compound, symmetry, system, functional, result
Pt₇Gd₃B₂, "R3̄m, #166", -, PBE+U, net magnetic moment 1.8 μB per atom
ZnCd₄Se₄Te, "R3m, #160", "+2% [0001] uniaxial strain, lateral dimensions fixed", PBE, computed band gap 0.0 eV